* BH(ads) on Ir(211): rev-vdW-DF2 nearest-neighbour B_ads–Ir_surf distance 2.22 Å, intra-adsorbate B–H bond length 1.21 Å
* adsorbed B2 on Al/Ir-terminated IrAl(110): rev-vdW-DF2 nearest-neighbour B_ads–Ir_surf distance 2.04 Å, nearest-neighbour B_ads–Al_surf distance 2.06 Å, adsorbate B–B bond length 1.70 Å
* B2 on the Si-terminated IrSi(011) surface (axes b < a < c): rev-vdW-DF2 nearest-neighbour B_ads–Ir_surf distance 2.04 Å, nearest-neighbour B_ads–Si_surf distance 2.22 Å, adsorbate B–B bond length 1.68 Å